First-principles data

- trigonal Cu2NbAs2 [P-3m1]: hybrid DFT (HSE06) wavenumber of the lowest-lying optical phonon at the Brillouin zone centre (negative if imaginary) 102.2 cm^-1
- orthorhombic Zr2TiCu2In3 [Amm2]: PET-OMat-S (machine-learned potential) volume 19 Å³/atom